Simulation summary

Cd2MgS2Te (space group Imm2) | DFT-PBEsol (remark: doubtful) | direction-averaged optical dielectric constant: 6.238 | mean long-wavelength refractive index: 2.498
Ru3Ge2 (space group P-3m1) | PET-MAD-S 1.6 (machine-learned potential) | ΔH_f: 0.10 eV/atom
aluminum niobate (AlNbO4) (space group F-43m) | DFT-r2SCAN (remark: without LO-TO splitting) | maximum zone-center phonon frequency (no LO-TO splitting): 1043 cm^-1
K2N2F (space group C2/m) | optPBE-vdW | DOS near E_F (about ±0.4 eV): 0.415 states/eV per atom
LiGaC (space group F-43m) | PET-OMat-S (machine-learned potential) | G_VRH: 115.1 GPa | modulus of elasticity (Hill average): 260.1 GPa | single-crystal elastic constant C11: 317.8 GPa | single-crystal elastic constant C12: 17.03 GPa | single-crystal elastic constant C44: 96.13 GPa | ν (Hill average): 0.130
TiAu4Ag (space group C2/m) | DFT-PBEsol (remark: without LO-TO splitting) | maximum zone-center phonon frequency (no LO-TO splitting): 201 cm^-1
Zr2AlSb3 (space group P-4m2) | optB88-vdW | DOS near E_F (about ±0.2 eV): 0.388 states/eV per atom
YAu2 (space group I4/mmm) | optB88-vdW | mean atomic volume: 21.1 A^3/atom
RbMgN3O6 (space group R3) | r2SCAN+D3(BJ)-ATM | mean atomic volume: 12.4 A^3/atom
NaBrF2 (space group P6_3/mmc) | DFT-r2SCAN | density: 3.235 g cm⁻³ | average nearest-neighbour interatomic distance: 2.088 Å | unit-cell edge length a: 3.765 Å | lattice constant c: 11.78 Å | average distance from the Br site to its 2 nearest neighbors: 1.992 Å
Sn7C (space group Pmm2), +1.5% uniaxial strain along [001] | DFT-r2SCAN | unit-cell edge length a: 4.321 Å | b: 8.762 Å | lattice constant c: 6.285 Å | density: 5.882 g cm⁻³ | average nearest-neighbour interatomic distance: 2.533 Å | d_min(C–first shell): 2.236 Å
GaAl2BP4 (space group R3m) | DFT-HSE06 | theoretical minimum vertical band gap: 1.878 eV
MgZnCd2S2Se2 (space group Pm) | DFT-PBEsol | theoretical band gap: 1.03 eV
CdHgZn2Se4 (space group P-42m), on the lattice of CdHgZn2S4 | CAM-B3LYP | theoretical minimum vertical band gap: 4.170 eV
KZnSO4F (space group C2/c) | r2SCAN+D3(BJ)-ATM (remark: doubtful) | harmonic average of the effective mass of holes over crystal directions: 3.218 m0
LiZn2GaO4 (space group I-42m) | MACE-MPA-0 (machine-learned potential) (remark: without LO-TO splitting) | maximum zone-center phonon frequency (no LO-TO splitting): 598 cm^-1
Au3Cu (space group Pm-3m), applied [110]–[001] shear of +3.6% | HISS | E_strain: 2.147 meV atom⁻¹ | τ: 1.451 GPa
PdNiAuIn (space group Pmmm) | SevenNet-0 (machine-learned potential) (remark: doubtful: it relaxed to a cell whose proportions differ from the given one's by over 8%) | compression modulus: 130 GPa
La4TeSe3Cl4 (space group Fmm2) | r2SCAN+D3(BJ) | average distance from Te to its 4 nearest neighbors: 3.151 Å
WRh6Sn (space group P4/mmm) | DFT-HSE06 (remark: doubtful: it includes the strain energy of another functional's geometry) | ΔH_f: -0.45 eV/atom
Na2InI3 (space group Immm) | PET-MAD-S 1.6 (machine-learned potential) | ΔH_f: -1.26 eV/atom
MgTlAsCl6 (space group P312) | DFT-HSE06 | density: 3.217 g cm⁻³ | average nearest-neighbour interatomic distance: 2.587 Å | unit-cell edge length a: 6.519 Å | lattice constant c: 7.242 Å | average distance from the As site to its 6 nearest neighbors: 2.501 Å
ZrTaAlC (space group P-6m2) | DFT-r2SCAN | basal-plane resistivity due to electron-phonon scattering at room temperature: 34.56 uOhm cm | c-axis resistivity due to electron-phonon scattering at room temperature: 55.34 uOhm cm | λ_e-ph: 0.521 | electron mean free path at room temperature: 5.452 nm
Sb2SnSe5 (space group P1) | rVV10 | compression modulus: 14 GPa
TaMnIr2 (space group P4/mmm) | optB88-vdW | DOS near E_F (about ±0.4 eV): 0.765 states/eV per atom | spin polarization near E_F: -29.24 % | maximum atom-resolved spin moment: 1.906 μB
CaCdHgF6 (space group Imm2) | SevenNet-l3i5 (machine-learned potential) | G_VRH: 25.31 GPa | modulus of elasticity (Hill average): 69.59 GPa | ν (Hill average): 0.375 | longitudinal sound speed in the polycrystalline material: 4.581 km/s | polycrystalline transverse sound velocity: 2.051 km/s | θ_D^el: 283.7 K
GaAlN2 (space group P3m1), at 9 GPa | DFT-PBEsol | theoretical minimum vertical band gap: 3.147 eV
Hf3MoW2N6 (space group R32) | DFT-r2SCAN (remark: doubtful: the cell and its end members may not have kept one structure) | energy of mixing ΔE_mix (reference states: HfWN2 and HfMoN2, both in space group P-6m2): -7.263 meV atom⁻¹
LuCuOS (space group P4/nmm), at 5 GPa | r2SCAN+SOC | mean atomic volume: 13.9 A^3/atom
Cd7S4TeSe2 (space group Cm) | SOGGA | mean atomic volume: 26.7 A^3/atom
V8MoWAl2 (space group I4/mmm) | DFT-HSE06 | theoretical band gap: 0.00 eV
HfTi3 (space group P4/mmm) | DFT-r2SCAN | density: 7.181 g cm⁻³ | average nearest-neighbour interatomic distance: 2.974 Å | unit-cell edge length a: 4.210 Å | lattice constant c: 4.203 Å | average distance from the Ti site to its 8 nearest neighbors: 2.974 Å